DFT results

Formula; Space group; System; Method; Remark; Result
Mg₂Sc₂Ir₄B; I4/mmm; Cd replacing Mg (Cd_{Mg}), 1 in 8; HSE06 hybrid DFT; -; electronic density of states near the Fermi level (within about 0.4 eV) 0.194 states/eV per atom
alpha-cristobalite GeO2; P41212; Li substituting for Ge, 1 in 8; GGA-PBEsol; -; "net spin magnetization integrated over the cell 1 μ_B; maximum atom-resolved spin moment 0.364 μ_B"
Ta₅Co; C2/m; (1 0 0)-oriented surface, 9.6 Å film; GGA-PBEsol; -; "mean NN distance 2.650 angstrom; separation of the film's two opposite outermost atomic planes 7.656 angstrom; closest atom–atom distance 2.593 angstrom"
Mg2IrCuO6; R3; Cd substituting for Cu, 1 in 4; r2SCAN+rVV10; -; ΔE_sub -0.48 eV
Cr2C; R-3m; (11-20) surface, 4.1 Å film; HSE06 hybrid DFT; doubtful: it includes the strain energy of another functional's geometry; surface energy σ 3.46 J/m^2
TaH₂ (tantalum dihydride); Fm3̄m; -; DFT-LDA; -; formation energy -0.30 eV/atom
Ga₆Te₄SeS; Cm; -; HSE12; -; electron band mass 0.31 m0
TiCo₄Al₅; P4/mmm; Pd replacing Co (Pd_{Co}) (site 2 of 2), 1 in 16; GGA-PBEsol; -; electronic density of states near the Fermi level (within about 0.4 eV) 0.576 states/eV per atom
HfPTe; Immm; (100) surface, 10.8 Å film; DFT-LDA; -; work function 4.70 eV
Ba₄Sr₈Mg₃In; I4mm; -; DFT-LDA; doubtful: it includes the strain energy of another functional's geometry; E_mix (ref. BaSr₂Mg and BaSr₂In, both P4mm) -10.10 meV/atom
Ba4HfO6; R-3c; La substituting for Ba (6-fold site), 1 in 16; r2SCAN meta-GGA; -; ΔE_sub -0.37 eV
Ta₄NbMo₃; Pmmm; neutral Nb-site vacancy (V_{Nb}), 32-atom cell; r2SCAN meta-GGA; -; "average displacement of first-nearest-neighbor atoms away from the defect site -0.070 angstrom; max. displacement of host atoms 0.079 angstrom"
TaRu₃Al₂; P4/mmm; -; GGA-PBEsol; -; lowest ω_opt(Γ) (< 0 if imaginary) 92.07 1/cm
CeTi₂O₆; P3̄1m; (101̄1)-oriented surface, 13.0 Å film; HSE06 hybrid DFT; -; electron affinity (EA) 4.59 eV
MgTi₂Sn; P4/mmm; -; HISS; -; "C33 154.9 GPa; C44 93.84 GPa; Voigt-Reuss-Hill Poisson ratio ν_VRH 0.220"
β-Mn-type Mo₃Al₂C; -; -; HSE06 hybrid DFT; -; electronic density of states near the Fermi level (within about 0.4 eV) 0.490 states/eV per atom
HfZrCS; P3̄m1; neutral C-site vacancy (V_{C}) (next to 6 Hf), 32-atom cell; r2SCAN meta-GGA; -; "average displacement of first-nearest-neighbor atoms away from the defect site 0.057 angstrom; max. displacement of host atoms 0.059 angstrom"
Mo4S7Te; P3m1; neutral Mo vacancy (site 3 of 4), 36-atom cell, from the pure elements; HSE06+D3(BJ); doubtful: it includes the strain energy of another functional's geometry; formation enthalpy 7.11 eV
ScTi₂Ga₄; I4/mmm; (1 0 1)-oriented surface, 12.5 Å film; r2SCAN+SOC; -; work function 4.54 eV
VSnSe₄; C2/m; two-dimensional structure, 2 layers; rVV10; -; magnetic moment per atom 0.18 μ_B/atom
indium vanadate-I; -; Ge replacing In (Ge_{In}) (site 2 of 2), 1 in 4; DD-r2SCANH; doubtful; calculated widest band gap in the vicinity of the Fermi level 2.420 eV
Pd₄Ag; Immm; -; r2SCAN meta-GGA; -; volume 15.4 Å³ per atom
Li₂InGaS₄; I4̄; Pb replacing Ga (Pb_{Ga}), 1 in 4; r2SCAN+rVV10; doubtful: the moment doesn't fit the electron count, so bands are partly filled on this k-mesh; "net spin magnetization integrated over the cell 0.778 μ_B; maximum atom-resolved spin moment 0.127 μ_B"
WPt₆In; P4/mmm; neutral Pt-site vacancy (V_{Pt}) (next to 4 In and 8 Pt), 32-atom cell, from the pure elements; r2SCAN meta-GGA; -; formation enthalpy 0.71 eV